compound	space group	case	method	remark	result
V₈GaC₄	P1̄	-	DFT-PBEsol	-	DOS near E_F (about ±0.4 eV) 0.691 states/eV per atom
Nb₂V₂C₃	R3m	-	r²SCAN+SOC	-	DOS near E_F (about ±0.4 eV) 0.553 states/eV per atom
HfAs	R3m	neutral Hf interstitial, 28-atom cell	v2-sregTM	-	DOS near E_F (about ±0.4 eV) 0.438 states/eV per atom
K₂RuF₆	P3̄m1	neutral K vacancy defect, supercell of 27 atoms	DFT-PBEsol	-	DOS near E_F (about ±0.4 eV) 0.463 states/eV per atom; spin polarization near E_F -99.89 %; M_tot per cell 7 μ_B; largest single-site spin moment (m_max) 1.410 μ_B
MgAg3Ga3	R-3	neutral C interstitial, 28-atom cell	DFT-PBEsol	-	DOS near E_F (about ±0.4 eV) 0.305 states/eV per atom
Ba₂Pd₄Sn₃Bi	C222	substitutional Sb impurity at the Sn site (5-fold site), sublattice concentration 1/9	hybrid DFT (HSE06)	-	DOS near E_F (about ±0.4 eV) 0.417 states/eV per atom
ordered PtSe₁.₅Te₀.₅	Pm	-	DFT (LDA)	-	DOS near E_F (about ±0.4 eV) 0.320 states/eV per atom
CaPb₃	Pm3̄m	neutral Ca-on-Pb antisite defect, supercell of 32 atoms	LAK	doubtful	DOS near E_F (about ±0.4 eV) 0.528 states/eV per atom
Mg3Au2In4	C2/m	-	DFT (LDA)	-	DOS near E_F (about ±0.4 eV) 0.324 states/eV per atom
Nb₆C₃N	R3	substitutional P impurity at the C site (site 1 of 3), sublattice concentration 1/12	hybrid DFT (HSE06)	-	DOS near E_F (about ±0.4 eV) 0.345 states/eV per atom
AgCu₄Bi	F4̄3m	-	MS0	doubtful	DOS near E_F (about ±0.4 eV) 0.235 states/eV per atom
D019 Ni₃In	-	substitutional Nb impurity at the In site, sublattice concentration 1/6	hybrid DFT (HSE06)	-	DOS near E_F (about ±0.4 eV) 0.388 states/eV per atom; largest single-site spin moment (m_max) 0.700 μ_B
MgScAu₂	Fm3̄m	neutral Mg vacancy defect, supercell of 64 atoms	r²SCAN+SOC	-	DOS near E_F (about ±0.4 eV) 0.486 states/eV per atom
ZrTaNb₂	P4/mmm	neutral Zr vacancy defect, supercell of 32 atoms	DFT (r2SCAN)	-	DOS near E_F (about ±0.4 eV) 1.299 states/eV per atom
BaTi₄O₆	P4/mmm	neutral Ti vacancy defect (4-fold site), supercell of 33 atoms	HSE12s	-	DOS near E_F (about ±0.4 eV) 0.230 states/eV per atom
CoCu₃In₆	P3m1	neutral native Cu interstitial, supercell of 30 atoms	DFT (LDA)	-	DOS near E_F (about ±0.4 eV) 0.339 states/eV per atom
K2LaRuO6	Fm-3m	neutral O vacancy, 30-atom cell	DFT (r2SCAN)	-	DOS near E_F (about ±0.4 eV) 0.567 states/eV per atom
Ba₄AgZn	P4/mmm	substitutional Cd impurity at the Zn site, sublattice concentration 1/4	DFT (r2SCAN)	-	DOS near E_F (about ±0.4 eV) 0.989 states/eV per atom
ZrPd4Al3	R-3m	Hf substituting for Zr, 1 in 4	DFT-PBEsol	-	DOS near E_F (about ±0.4 eV) 0.504 states/eV per atom
VCr₂	Fd3̄m	-	SCAN+rVV10	-	DOS near E_F (about ±0.4 eV) 1.139 states/eV per atom
Ba₄CaInAl₅	P6̄m2	-	r²SCAN+SOC	-	DOS near E_F (about ±0.4 eV) 0.552 states/eV per atom
YScRuAg	P4mm	-	hybrid DFT (HSE06)	-	DOS near E_F (about ±0.4 eV) 0.432 states/eV per atom
CaZrIr2	P4/mmm	neutral Ca-on-Zr antisite, 32-atom cell	hybrid DFT (HSE06)	-	DOS near E_F (about ±0.4 eV) 0.295 states/eV per atom
Au4Cu	I4/mmm	neutral Au vacancy (next to 8 Au and 4 Cu), 25-atom cell	r²SCAN+SOC	-	DOS near E_F (about ±0.4 eV) 0.273 states/eV per atom